First-principles data

orthorhombic Li₂GeTe₃ in Imm2 was studied in r2SCAN+rVV10, where its ΔE_f equals -0.57 eV atom⁻¹.

Within DFT-r2SCAN, tetragonal MoTiZr in P4/nmm (remark: the magnetic order is undecided) is found to have a magnetization M of 0.27 Bohr magnetons per atom.

Within DFT-r2SCAN, a neutral O vacancy in BaCrReO6 in P312 (O-rich) is found to have a defect formation enthalpy ΔH_f of 3.91 eV.

Within DFT-r2SCAN, orthorhombic AuSr₂N in Cmcm is found to have a magnetization M of 0.00 Bohr magnetons per atom.

the (3 3 1) cubic PtSc₂Si surface in Fm3̄m was studied in DFT-r2SCAN (remark: perhaps lowered by a distortion), where its surface formation energy equals 1.07 J m-2.

Within r2SCAN+rVV10, the (211) surface of MgBeSn2As4 in I-4 is found to have a surface formation energy of 0.88 J m-2.

Mo2NiP in P21/m was studied in DFT-r2SCAN, where its ΔE_f equals -0.27 eV atom⁻¹.

hexagonal Mn₆TmGe₆ in P6/mmm was studied in DFT-r2SCAN (remark: 4f moments left out), where its magnetization M equals 0.00 Bohr magnetons per atom.

Within OFR2, tetragonal Ga₃Ru₄Mn in I4/mmm is found to have a mass per unit volume of 10.53 g cm⁻³ and a total DOS at the Fermi energy of 0.79 per eV per atom.

Ca4RhZn3 in Pmm2 was studied in DFT-r2SCAN, where its shear modulus μ equals 18 GPa and its Young's modulus equals 48 GPa.

Within derived from HSE06, and from the study of doping limits (r2SCAN+rVV10, against HSE06's band edges), tetragonal SnBeP₂ in I4̄2d is found to have a width of the Fermi-level window between the doping limits of 1.72 eV.

Within DFT-r2SCAN, the (0001) surface of WNiP2 in P63/mmc (no spin) is found to have a work function of 4.54 eV.

Within r2SCAN+U, Mg2V3O9 in Cc is found to have a shear modulus μ of 34 GPa and a Young's modulus of 88 GPa.

Within DFT-r2SCAN, a neutral O vacancy in Sc2MoO6 in P321 (remark: unsure) is found to have a vacancy-induced change in total magnetic moment of 0.00 μ_B.

Within r2SCAN, for its lowest face, LaCoGe in P4/nmm is found to have a surface formation energy per unit area of 0.43 J m-2 and a work function Φ of 2.00 eV.

P on S's site in Sr2ZnS3 in Pnma was studied in r2SCAN, against HSE06's band edges, where its donor ionization energy equals 2.59 eV, its depth of the deepest CTL from the closest band edge equals 1.39 eV and its dopant acceptor ionisation energy from the valence-band edge equals 1.39 eV.

The neutral point defect V_Ni in orthorhombic nickel sulfate in Cmcm (Ni-rich) was studied in DFT-r2SCAN, where its defect formation enthalpy ΔH_f equals 5.04 eV.

Within DFT-r2SCAN, chalcopyrite lithium thioindate is found to have a shear modulus μ of 18 GPa and a Young's modulus of 47 GPa.

the (112̄0) hexagonal TaBaS₃ surface in P6₃/mmc was studied in DFT-PBEsol, where its surface formation energy equals 0.32 J m-2.

GaRuO4 in P21/c was studied in DFT-r2SCAN, where its relative mass loss Δm/m_0 for the first O₂ release step equals 3.4 %.

Within HSEsol, orthorhombic perovskite lanthanum yttrium oxide is found to have a magnetization M of 0.00 Bohr magnetons per atom.

Within r2SCAN+rVV10, the (0001) surface of trigonal sodium hexachloromolybdate(III) in P3̄1c is found to have a surface formation energy of 0.26 J m-2.

orthorhombic IrNbGe in Pnma was studied in DFT-r2SCAN, where its bulk modulus B_0 equals 242 GPa.

Within r2SCAN+rVV10, orthorhombic Au₂NiLa₅ in Pbam is found to have a mass per unit volume of 8.27 g cm⁻³, an energy relative to competing phases of 19 meV atom⁻¹, a cohesive energy of the solid of 4.71 eV atom⁻¹ and a total DOS at the Fermi energy of 1.15 per eV per atom.